Simulation summary

formula  space group  system  theory  remark  result
Hf3TiO8  I-42m  neutral H interstitial, 24-atom cell, from the pure elements  DFT (r2SCAN)  doubtful: it includes the strain energy of another functional's geometry  defect formation energy 2.04 eV
Nb2AsP  Imm2  (010) surface, 5.1 Å film  DFT-PBE  -  DOS within ~0.2 eV of E<sub>F</sub> 0.965 states/eV per atom